Computed values

Q: What does MACE-MPA-0+D3(BJ) (machine-learned potential) give for Lu2O4S3Sc2 (space group #38)?
A: The shear modulus (Hill average) is 50.83 GPa, the Young's modulus (Hill average) is 131.5 GPa, the highest zone-centre vibration of the computed cell is 532.8 cm⁻¹, the energy of mixing from Lu4S3O4 and Sc4S3O4 in the Amm2 structure is -3.275 meV/atom, the Poisson's ratio (Hill average) is 0.293 and the longitudinal speed of sound in a polycrystal is 5.321 km/s.

Q: What does PET-OMat-S (machine-learned potential) give for HfRuNiAl (space group F-43m)?
A: The shear modulus (Hill average) is 45.32 GPa, the Young's modulus (Hill average) is 125.1 GPa, the elastic constant C11 is 199.8 GPa, the elastic constant C12 is 161.6 GPa, the elastic constant C44 is 79.71 GPa and the Poisson's ratio (Hill average) is 0.380.

Q: What does PET-OMat-S (machine-learned potential) give for BaO4S (space group #141)?
A: The shear modulus (Hill average) is 29.47 GPa, the Young's modulus (Hill average) is 74.30 GPa, the elastic constant C11 is 88.64 GPa, the elastic constant C12 is 8.82 GPa, the elastic constant C13 is 36.50 GPa and the elastic constant C33 is 161.7 GPa.
When BaO4S (barite, Pnma) is measured, the shear modulus is 23.8 GPa (isotropic polycrystal average) and the Young's modulus is 57.8 GPa (polycrystal, natural massive barite).

Task: estimate the MACE-MPA-0 (machine-learned potential) result for Cr3MnTa2 (space group #166).
Answer: shear modulus (Hill average) 71.72 GPa, Young's modulus (Hill average) 195.3 GPa, elastic constant C11 344.1 GPa, elastic constant C12 190.7 GPa, elastic constant C13 178.8 GPa and elastic constant C33 337.2 GPa

Q: What does PET-OMat-S (machine-learned potential) give for BaSb2SrZn (space group #36)?
A: The shear modulus (Hill average) is 17.57 GPa, the Young's modulus (Hill average) is 44.44 GPa, the Poisson's ratio (Hill average) is 0.265, the longitudinal speed of sound in a polycrystal is 3.282 km/s, the transverse speed of sound in a polycrystal is 1.856 km/s and the elastic Debye temperature is 188.3 K.

Q: What does Stillinger-Weber (force field) give for Cd4Zn3S7 (space group R3m)?
A: The shear modulus (Hill average) is 38.94 GPa, the Young's modulus (Hill average) is 99.98 GPa, the elastic constant C11 is 137.3 GPa, the elastic constant C12 is 49.22 GPa, the elastic constant C13 is 46.62 GPa and the elastic constant C33 is 134.2 GPa.

Q: What does SevenNet-0 (machine-learned potential) give for O12Pb3Sr4Zr (space group #2)?
A: The shear modulus (Hill average) is 52.32 GPa, the Young's modulus (Hill average) is 135.7 GPa, the highest zone-centre vibration of the computed cell is 646.7 cm⁻¹, the energy of mixing from SrZrO3 and SrPbO3 in the Pnma structure is 4.610 meV/atom, the Poisson's ratio (Hill average) is 0.297 and the longitudinal speed of sound in a polycrystal is 5.123 km/s.

Q: What does MACE-MPA-0 (machine-learned potential) give for Ag2CdSe2SiTe2 (space group #5)?
A: The shear modulus (Hill average) is 12.45 GPa, the Young's modulus (Hill average) is 33.79 GPa, the highest zone-centre vibration of the computed cell is 340.1 cm⁻¹, the Poisson's ratio (Hill average) is 0.358, the longitudinal speed of sound in a polycrystal is 3.221 km/s and the transverse speed of sound in a polycrystal is 1.517 km/s.

Task: estimate the LDA result for zinc-blende OZn.
Answer: shear modulus (Hill average) 42.36 GPa, Young's modulus (Hill average) 117.0 GPa, elastic constant C11 190.2 GPa, elastic constant C12 149.2 GPa and elastic constant C44 68.60 GPa
Experimentally, OZn (hexagonal, P63mc) has a shear modulus of 45 GPa (polycrystal, 293 K). Experimentally, OZn (wurtzite, P63mc) has a Young's modulus of 124 GPa (Voigt average from measured single-crystal stiffnesses).

Task: estimate the PET-OMat-S (machine-learned potential) result for Al4InN5 (space group #160).
Answer: shear modulus (Hill average) 105.8 GPa, Young's modulus (Hill average) 263.5 GPa, elastic constant C11 330.7 GPa, elastic constant C12 99.39 GPa, elastic constant C13 73.56 GPa and elastic constant C33 399.6 GPa

Task: estimate the PBEsol result for CuK4O2RbSe (space group #123).
Answer: shear modulus (Hill average) 11.84 GPa, Young's modulus (Hill average) 30.84 GPa, elastic constant C11 48.14 GPa, elastic constant C12 9.38 GPa and elastic constant C13 15.15 GPa

Task: estimate the PBEsol result for GaInS2 (space group R3m).
Answer: shear modulus (Hill average) 28.93 GPa, Young's modulus (Hill average) 74.40 GPa, elastic constant C11 103.2 GPa, elastic constant C12 43.14 GPa, elastic constant C13 35.07 GPa and elastic constant C33 90.55 GPa

Q: What does PET-OMAD-S (machine-learned potential) give for B2HfV (space group #38)?
A: The shear modulus (Hill average) is 167.7 GPa, the Young's modulus (Hill average) is 396.7 GPa, the Poisson's ratio (Hill average) is 0.183, the longitudinal speed of sound in a polycrystal is 6.695 km/s, the transverse speed of sound in a polycrystal is 4.171 km/s and the elastic Debye temperature is 618.8 K.

Q: What does BLYP give for KLi2P (space group #160)?
A: The shear modulus (Hill average) is 12.16 GPa, the Young's modulus (Hill average) is 30.69 GPa, the elastic constant C11 is 64.18 GPa, the elastic constant C12 is 11.80 GPa and the elastic constant C13 is 0.09 GPa.

Q: What does PET-MAD-S 1.6 (machine-learned potential) give for AlGaTiZn (space group #47)?
A: The shear modulus (Hill average) is 54.98 GPa, the Young's modulus (Hill average) is 138.3 GPa, the Poisson's ratio (Hill average) is 0.258, the longitudinal speed of sound in a polycrystal is 5.372 km/s, the transverse speed of sound in a polycrystal is 3.070 km/s and the elastic Debye temperature is 412.3 K.

Q: What does PBE0-1/3 give for AsCo4P3S3Se (space group #146)?
A: The shear modulus (Hill average) is 135.3 GPa, the Young's modulus (Hill average) is 310.4 GPa, the elastic constant C11 is 330.1 GPa, the elastic constant C12 is 59.80 GPa, the elastic constant C13 is 62.05 GPa and the elastic constant C33 is 292.5 GPa.